{"formula": "SnPt₃S₄Se₄", "sg": "No. 164", "xc": "SCAN+rVV10", "calculated maximum gap around the Fermi energy [eV]": 0.632, "calculated HOMO-LUMO gap [eV]": 0.632}
{"formula": "Sr2Nb2O7", "sg": "C2/m", "xc": "DD-r2SCANH", "calculated maximum gap around the Fermi energy [eV]": 7.343, "calculated HOMO-LUMO gap [eV]": 7.343, "measured": "Sr2Nb2O7 (layered perovskite, Cmc21): band gap 4.0 eV"}